Calculated properties

1. (111) face of bare nickel, ordered monolayer of the thiol C12H23F3S (R-SH → RS* + ½ H2, R = 12,12,12-trifluorododecyl), areal density 3.85 nm⁻², 1-molecule supercell: r2SCAN+rVV10 on rev-vdW-DF2 geometries (remark: this kind of calculation missed its lab check; such changes were mostly too negative) change in work function on coating 0.11 eV
2. amorphous indium gallium zinc oxide with an atomic ratio of In:Ga:Zn = 1:3:6, Zn atom (neighbours O at 1.93, 2.07 and 2.17 Å; H at 1.59 Å; nearest metal Ga at 2.72 Å; 1.59 Å from the defect) at an O vacancy with one H 2.3 Å away (charge 0; as H on metal; the missing O was bonded to 1 Ga and 2 Zn; the metals nearest to the vacant site are Ga at 1.7 Å, Zn at 1.8 Å, Zn at 2.2 Å, Zn at 2.6 Å and Ga at 3.2 Å): r2SCAN (remark: a learned potential made the glass; this form is never the stable one in HSE06) net s spin on the atom (in its PAW sphere) -0.006 electrons, net p spin on the atom (in its PAW sphere) 0.017 electrons, net d spin on the atom (in its PAW sphere) 0.030 electrons
3. C1 W2 [P-31m, no. 162], N_i center, another low-energy configuration, substitutional N on the C sublattice with the ejected C left off-lattice, N with 6 W and 1 C neighbors and 0.23 Å from the closest C site of the perfect crystal: r2SCAN+rVV10 on rescaled r2SCAN geometries (remark: not checked against measurements; the lowest interstitial has a host atom off its site, which may take a high barrier to reach) relative energy (above r2SCAN's most stable site, which has N next to 6 W, host C displaced off the lattice sites; without zero-point energy) 0.10 eV
4. F⁻-induced Ge-Ge bond breaking in Ge(GeH3)(OH)2-GeH3 (a germanium cluster model) in water, no further explicit waters, etchant at 1 mol/L, associative path: ωB97M-V/SMD//B3LYP-D4 (remark: this method missed its lab check; with so few waters the separated reactants lie too high, so the etchant seems too reactive) Gibbs energy of the product complex relative to the separated reactants (25 °C) -13.0 kJ/mol
5. chd adsorbed on Pt(111), chd: 1,3-cyclohexadiene: detailed balance with unit sticking on rev-vdW-DF2 (remark: this method missed its lab check on binding energies) log10 of the desorption rate constant in s⁻¹ (200 °C) -6.7, log10 of the desorption rate constant in s⁻¹ (300 °C) -2.3, log10 of the desorption rate constant in s⁻¹ (400 °C) 0.8
6. Ta [Im-3m, no. 229], freestanding nanowire (growth direction [111], diameter 1.97 nm), 48 atoms per period: PBEsol on rescaled r2SCAN geometries largest atomic magnetic moment 0.00 μB
7. neutral aqueous hydrolysis of Ge(SiH3)(OH)2–SiH3 (a cluster mimicking SiGe) at the Ge–Si bond, neat H₂O, 6 added explicit H₂O, associative route other than the lowest-lying one located: ωB97M-V/C-PCM//B3LYP-D4 (remark: this method missed its lab check; the vibrations don't confirm a saddle; ωB97M-V's barriers for Ge and SiGe are far above those from measured etch rates) Gibbs energy barrier at 25 °C (largest rise from the reactants or any minimum reached first) 155.6 kJ/mol
8. gaseous Ga(OEt), name: ethoxogallium: binary-encounter-Bethe (BEB) theory on G0W0 levels//ωB97X-D3(BJ) (remark: not checked against measurements) electron-impact ionization rate coefficient (Maxwellian electrons, kT = 2 eV) 3.3e-16 m³/s, electron-impact ionization rate coefficient (Maxwellian electrons, kT = 3 eV) 2.5e-15 m³/s, electron-impact ionization rate coefficient (Maxwellian electrons, kT = 5 eV) 1.5e-14 m³/s, electron-impact ionization rate coefficient (Maxwellian electrons, kT = 10 eV) 7.7e-14 m³/s
9. Rh(EtCp)(chd) adsorbed on Rh(211) precovered with 7.3 CO per nm², 1.78 nm² cell, chd: 1,3-cyclohexadiene: optB88-vdW//rev-vdW-DF2 (remark: the same calculation in rev-vdW-DF2 missed its lab check on clean surfaces; an adsorbate's ring lies on the surface, and has nearly left its metal; it binds differently on the clean surface) change in adsorption energy from the clean surface (positive if weaker) 0.74 eV
10. short-circuited TiN(111)/ZrO2(001)/TiN(111) capacitor with a polar Pca2_1 film and Ti-terminated electrodes, 8 cation planes thick, rock-salt TiN strained to fit the film, abrupt single-domain model, polarization counted from cubic fluorite, with 1 O removed for each outermost cation at its top interface, polarized away from the top interface, at the interface that the polarization points toward: r2SCAN+rVV10 (remark: not checked against measurements; the film reconstructed here) areal density of contacts from the film's O to the electrode's Ti 22.5 per nm², shortest length of contacts from the film's O to the electrode's Ti 2.01 Å, mean length of contacts from the film's O to the electrode's Ti 2.16 Å, areal density of contacts from the film's Zr to the electrode's Ti 23.8 per nm², shortest length of contacts from the film's Zr to the electrode's Ti 2.75 Å, mean length of contacts from the film's Zr to the electrode's Ti 3.24 Å
11. diamond-cubic Ge [Fd-3m], B on Ge's site next to a vacancy of Ge, net spin 0 μB at charge -1 and 1 μB at charge -2: HSE06 (remark: the spin is unsure; the pair isn't bound at some charges; other motions may carry the capture; depends on the cell's size; such barriers missed their lab check, and real ones can be far lower) Marcus capture barrier (hole capture at charge -2) 0.40 eV
12. Zn at the metal/ceramic-type coincidence boundary joining Rh(111) to the Si-terminated (111) face of 3C-SiC, solute occupying the most compressed Rh site, one per 0.75 nm², surface cells matched 4:3, rotated by 30°, SiC strained 0.7% and 0.7%: r2SCAN (remark: not checked against measurements; an idealized interface, with no sites tried inside the SiC) segregation energy from a substitutional site in bulk Rh (negative if bound) -0.10 eV
13. gaseous MoCl2(NCMe)2, name: bis(acetonitrile)dichloromolybdenum: ωB97M-V//ωB97X-D3(BJ) Mo 4d share of the extra electron's orbital in the rearranged anion 70 %, Cl 3p share of the extra electron's orbital in the rearranged anion 19 %, N 2p share of the extra electron's orbital in the rearranged anion 8 %, root-mean-square radius of the extra electron's orbital in the rearranged anion 1.6 Å
14. theta-Al2O3, Ar_i center, lowest-energy state along the hop path: HSE06 (remark: not checked against measurements) lowest principal value of the elastic dipole (positive if it expands the crystal) (charge 0) 15.9 eV, middle principal value of the elastic dipole (positive if it expands the crystal) (charge 0) 24.2 eV, highest principal value of the elastic dipole (positive if it expands the crystal) (charge 0) 27.4 eV
15. reaction Si3H8* → SiH3SiH2* + SiH3* on Ru/Si-terminated CsCl-type RuSi(110) precovered with 6.2 CO per nm², slab area 0.97 × 10⁻¹⁴ cm² per cell: optB88-vdW//rev-vdW-DF2 (remark: the same calculation in rev-vdW-DF2 missed its lab check on clean surfaces' barriers; it may split as it lands; the barrier may be too high, as the path starts above the reactants' lowest state; the saddle has no imaginary mode on a rigid slab; the surface itself rearranges) activation barrier from the adsorbed reactant 0.99 eV
16. bare C54-TiSi2(001), F atom (bonded to Ti, and to Ti of the surface; one of 2 alike) of intact adsorbed TiF4, coverage 0.64 per nm²: PBEsol ΔSCF on r2SCAN+rVV10 geometries (remark: not checked against measurements; the thin slab distorts; the surface is metastable, as it has a lower form) core-level F 1s binding-energy shift (relative to F bonded to Ti in gaseous TiF4, after adding the adsorbate-free surface's work function) -4.15 eV
17. a-In-Ga-Zn-O (In:Ga:Zn = 3:1:1) containing an H_i defect, 168-atom supercell, sample 8: r2SCAN + transition-state theory (remark: a learned potential made the glass; not checked against measurements) ratio of the proton's diffusivity to the deuteron's (at 100 °C) 4.1, ratio of the proton's diffusivity to the deuteron's (at 200 °C) 2.8, ratio of the proton's diffusivity to the deuteron's (at 300 °C) 2.3
18. a 3-atom Nb cluster on monolayer 1T-PtSe2: r2SCAN+rVV10 (remark: this method missed its lab check; reactions weren't searched for, so a lower one may exist) energy of a form that breaks surface bonds, relative to the lowest intact form -7.36 eV
19. hydroxylated (101) face of α-cristobalite (SiO2) bearing 4.9 Q³ silanols per nm², etch step (*O)3SiF + HF(g) → (*O)2SiF2 + *OH (HF breaking the Si-O back bond; biaxially strained by -2%), simulation box with 1.57 nm² in-plane area: r2SCAN+rVV10 change in the cell's outward dipole (with the products adsorbed, from the surface before the step) -0.13 e Å
20. initially bare monoclinic WO3(001), after replacing 5.5 O per nm² by 2 Cl each, 1.08 nm² cell: r2SCAN+rVV10 (remark: a rebuilt layer, which a real surface needn't reach) mean Bader charge before the modification (surface W bonded to 1 Cl of the added atoms) 3.12 e, mean Bader charge after the modification (surface W bonded to 1 Cl of the added atoms) 3.03 e, mean length of the intact back bonds to O before the modification (surface W bonded to 1 Cl of the added atoms) 1.934 Å, mean length of the intact back bonds to O after the modification (surface W bonded to 1 Cl of the added atoms) 1.904 Å
21. a-InZnO (In:Zn = 1:1), Zn atom (bonded to 5 O at 1.90 to 2.43 Å), undefected host, quenched structure no. 5: HSE06 on r2SCAN geometries (remark: such values missed their lab check; a learned potential made the glass) quadrupole coupling C_Q of ⁶⁷Zn 23.1 MHz
22. bare (010) facet of the β polymorph of Ga2O3, ordered monolayer of the amine C10H6F17N (R-NH2 → RNH2*, R = 1H,1H,2H,2H-perfluorodecyl), areal density 1.46 nm⁻², 1-molecule supercell: rev-vdW-DF2 (remark: this kind of calculation missed its lab check; such changes were mostly too negative) change in work function on coating (the step in the vacuum level, with no band bending) -0.66 eV
23. (111) face of bare iridium, ordered monolayer of the phosphonic acid C6H2F5O3P (R-PO(OH)2 → RPO3H* + ½ H2, R = pentafluorophenyl), areal density 3.93 nm⁻², 2-molecule supercell: rev-vdW-DF2 mean number of bonds to the surface 2 per molecule, mean bond length from the molecule's O to the surface's Ir 2.20 Å
24. Al1 N1, Ca_Al–Mg_Al complex, global-minimum configuration found for each charge state: DD-r2SCAN (remark: not checked against measurements) relaxation volume (charge -1, Fermi level at the valence band top) 16.7 Å³, relaxation volume (charge -1, Fermi level at the conduction band bottom) 9.7 Å³, slope of the formation energy with tensile biaxial strain in the (001) plane (charge -1, Fermi level at the valence band top) -537 meV/%, slope of the formation energy with tensile strain under uniaxial stress along [100] (charge -1, Fermi level at the valence band top, minimum over orientations) -192 meV/%, slope of the formation energy with tensile strain under uniaxial stress along [100] (charge -1, Fermi level at the valence band top, maximum over orientations) -191 meV/%
25. Si, Ag_Si–H_i complex, global-minimum configuration found for each charge state: HSE06 relaxation volume (charge -1, Fermi level at the valence band top) 9.4 Å³, relaxation volume (charge -1, Fermi level at the conduction band bottom) 12.2 Å³, slope of the formation energy with tensile biaxial strain in the (001) plane (charge -1, Fermi level at the valence band top, minimum over orientations) -79 meV/%, slope of the formation energy with tensile biaxial strain in the (001) plane (charge -1, Fermi level at the valence band top, maximum over orientations) -64 meV/%, slope of the formation energy with tensile strain under uniaxial stress along [110] (charge -1, Fermi level at the valence band top, minimum over orientations) -83 meV/%, slope of the formation energy with tensile strain under uniaxial stress along [110] (charge -1, Fermi level at the valence band top, maximum over orientations) 23 meV/%
26. tetragonal GeO2, Mo_Ge center, charge 0, spin 1, about D2h symmetry, nucleus: Ge with 6 O at 1.86 to 1.91 Å, 3.47 Å from the atom with the most spin, mean of 4 alike: DD-PBE0 on HSE06 geometries (remark: the isotropic part lacks core polarization) isotropic ⁷³Ge hyperfine coupling a -6.21 MHz, axial ⁷³Ge hyperfine coupling b (A∥ = a + 2b) -0.25 MHz
27. an O vacancy near the interface of HfO2 on Ge(001), 0.4 Å into the amorphous HfO2 from interface 1, the upper (001) face of Ge against HfO2, total charge 0, reaction: the O vacancy + H2 → 2 H on its cations: HISS (remark: one path at one site in one model; the bonds that change differ from those named; not checked against measurements) forward barrier 1.72 eV, reverse barrier 2.17 eV, reaction energy (final less initial state) -0.44 eV
28. adsorbed BH3 on Mo(110) with preadsorbed N(CH3)2 at 4.5 per nm², slab area 1.12 × 10⁻¹⁴ cm² per cell: RPBE//rev-vdW-DF2 (remark: the same calculation in rev-vdW-DF2 missed its lab check on clean surfaces; the layer rearranges into a higher form than its reference, and a lower one may exist) adsorption energy (negative if bound) -1.44 eV, change in adsorption energy from the clean surface (positive if weaker) 1.00 eV
29. C [Fd-3m, no. 227], Al_C–Be_C complex, charge +1, spin 1, about C3v symmetry, nucleus: C with 3 C at 1.51 to 1.58 Å, 1 Be at 1.66 Å and 1 Al at 2.14 Å, 3.02 Å from the atom with the most spin, mean of 3 alike: r2SCAN on HSE06 geometries net spin on the atom (in its Voronoi cell) 0.038 electrons
30. the reaction Co(CH2CHCH2)(CO)3* → Co(CH2CHCH)(CO)3* + H* on Co(0001): rev-vdW-DF2 (remark: it probably has a faster way to split) C-H distance in the transition state (breaking bond) 1.67 Å, magnitude of the transition state's imaginary frequency (rigid slab) 787 cm-1, net Bader charge on the adsorbate in the transition state -1.34 e, zero-point correction to the forward barrier -0.16 eV
31. Co(CH2CHCH2)(CO)3(ads) → Co(CO)3(ads) + CH2CHCH2(ads) on CoSi2(111) (Si termination, I precoverage 6.1 nm⁻²), slab area 1.49 × 10⁻¹⁴ cm² per cell: harmonic transition-state theory on RPBE//rev-vdW-DF2 (remark: the barrier may be far too high, as the path may not begin at the reactant's lowest pose; the layer rearranges into a higher form than its reference, and a lower one may exist; the search may have missed a lower arrangement of the layer; a lower path may have been missed; may be too fast, as any rise to the separated fragments isn't counted) log10 of the reaction probability per collision from the gas (300 °C, if the layer doesn't block it) -36.9
32. intermediate in the aqueous oxidation of the Si-Si bond of Si(SiH3)2F-SiH3 (a cluster model of silicon) by H2O2 with NH3, 3 further explicit waters, etchant at 1 mol/L, its parts already together, multistep oxidation; at this point: adduct: B3LYP-D4/C-PCM Si-Si distance (bond to the leaving group) 2.354 Å, Si-O distance (new bond) 1.894 Å, angle between the new bond and the bond to the leaving group 93 degrees